Calculated properties

| formula | symmetry | system | functional | result |
|---|---|---|---|---|
| Ti4CdC2As | P-6m2 | - | PBEsol | formation energy from the elements -0.79 eV per atom |
| monoclinic C10H10Br4N2Zn | P21/c | keeping the C10H10Cl4N2Zn lattice | HSE06+D3(BJ) | theoretical bandgap 2.91 eV |